Simulation summary

| compound | case | functional | total on-site magnetic moment of the departing fragment's atoms at 14.5 fs [Bohr magnetons] | total on-site magnetic moment of the departing fragment's atoms at 28.95 fs [Bohr magnetons] | total on-site magnetic moment of the departing fragment's atoms at 41.56 fs [Bohr magnetons] | total on-site magnetic moment of the departing fragment's atoms at 57.33 fs [Bohr magnetons] | total on-site magnetic moment of the departing fragment's atoms at 76.38 fs [Bohr magnetons] | total on-site magnetic moment of the departing fragment's atoms at 94.59 fs [Bohr magnetons] |
|---|---|---|---|---|---|---|---|---|
| (001) face of monoclinic HfO2, reconstructed while bare and then modified by replacing O with 2 Br at 0.9 per nm² | recoil ejection of HfBr from the surface, kick along the outward normal to the group HfBr as a whole with ligands that it shared with its neighbours, which has 5 Hf-O and 2 Br-Hf bonds to the surface and whose Hf lies 1.92 Å below the highest atom, 1.06 nm² cell at 0 K, one trajectory after a recoil of 20.49 eV, the departing fragment being the kicked atoms with any ligands that hung on them, less any that have broken away | r2SCAN molecular dynamics | 0.00 | 0.00 | 0.00 | 0.00 | 0.00 | 0.00 |